{"compound": "thermal ALD of Mo on Mo(321) from MoO2I2, then SiH4", "system": "doses: 10 Pa for 2 s then 100 Pa for 10 s, with 5 s purges", "method": "a mean-field microkinetic model on r2SCAN+rVV10//rev-vdW-DF2 (worse than guessing on published processes)", "remark": "this model missed its lab check; every site acts as a step edge in the model; some by-products' volatility is assumed; saturation is unsure, as dense layers rebuild the surface; no growth of Mo, with solid SiO2 favoured; that may be false, as this functional puts deposition too far uphill", "net areal density of Mo atoms added per cycle at 100 °C [atoms/nm²]": 0.00, "net areal density of Mo atoms added per cycle at 200 °C [atoms/nm²]": 0.00, "net areal density of Mo atoms added per cycle at 400 °C [atoms/nm²]": 0.00}